DFT results

When RhBe2 (space group I4/mmm) is calculated with DFT-PBE, the magnetization M is 0.00 μB per atom.